Computed values

GAM predicts that CuThPO (space group #129) ((110)-plane biaxial strain: -1%) has a volume per atom of 15.4 Å^3/atom.
PET-MAD-S 1.6 (machine-learned potential) gives InAg₂CuLa₄ (space group #166) a volume per atom of 27.1 Å^3/atom.
vdW-DF predicts that InFeRuNb (space group #216) ((001)-plane biaxial strain: -1.5%) has a volume per atom of 15.9 Å^3/atom.
PBE+U gives V₄Co₃O₆F₆ (space group #5) a volume per atom of 13.8 Å^3/atom.
DFT (PBEsol) predicts that WPd₃Se₅ (space group #146) has a volume per atom of 18.3 Å^3/atom.
r2SCAN meta-GGA gives NbTi₅C₃ (space group #157) a volume per atom of 13.3 Å^3/atom.
DFT (PBEsol) predicts that Ca2AgGe2 (space group C2/m) has a volume per atom of 22.2 Å^3/atom.
r2SCAN meta-GGA gives Pd2Ge (space group P63/mmc) a volume per atom of 15.0 Å^3/atom.
r2SCAN meta-GGA gives KGaBr6 (space group P1) (-2% uniaxial strain along [001]) a volume per atom of 37.5 Å^3/atom.
MACE-MPA-0 (machine-learned potential) predicts that Li₂SnF₆ (lithium hexafluorostannate) (space group #150) ((10-10)-plane biaxial strain: +1%) has a volume per atom of 12.5 Å^3/atom.
MACE-MPA-0 (machine-learned potential) predicts that BaYPdNiO5 (space group P4mm) (at 5 GPa) has a volume per atom of 13.1 Å^3/atom.
SevenNet-l3i5 (machine-learned potential) predicts that PtLaGe₂ (space group #63) (uniaxial strain ∥ [010]: +3.6%) has a volume per atom of 21.7 Å^3/atom.
r2SCAN meta-GGA predicts that SnGe2C4Si (space group I-42m) has a volume per atom of 12.4 Å^3/atom.
DFT (PBEsol) predicts that PbAl₂GaLa₂ (space group #187) has a volume per atom of 25.3 Å^3/atom.
SevenNet-l3i5+D3(BJ) (machine-learned potential) gives ordered In₀.₄Al₀.₆P (space group #160) a volume per atom of 22.1 Å^3/atom.
PET-MAD-S 1.6 (machine-learned potential) gives InIrF6 (space group R-3) a volume per atom of 13.1 Å^3/atom.
PET-OMAD-S (machine-learned potential) gives ZnSnPb₂S₄ (space group #6) (external pressure of 2 GPa) a volume per atom of 25.0 Å^3/atom.
DFT (PBEsol) gives FeCSi (space group #12) (without spin polarization) a volume per atom of 9.4 Å^3/atom.
MACE-MPA-0 (machine-learned potential) predicts that Be₅Cd₃S₄Se₄ (space group #156) (external pressure of 16 GPa) has a volume per atom of 16.6 Å^3/atom.
PET-OMat-S (machine-learned potential) gives CoNiCu6 (space group Cmmm) a volume per atom of 11.6 Å^3/atom.
HSE06 hybrid DFT gives Zn₃Sn₂Te₂O₃ (space group #1) a volume per atom of 21.2 Å^3/atom.
MACE-MPA-0 (machine-learned potential) predicts that BiScO₄ (space group #65) ((010)-plane biaxial strain: +0.5%) has a volume per atom of 13.6 Å^3/atom.
HSE06+D3(BJ) gives Hf3TaS2Te5Se (space group Pm) (-3% biaxial strain in the (010) plane) a volume per atom of 23.8 Å^3/atom.
HSE06 hybrid DFT predicts that Ag₂KPCl₆ (space group #146) ((0001)-plane biaxial strain: +2%) has a volume per atom of 32.2 Å^3/atom.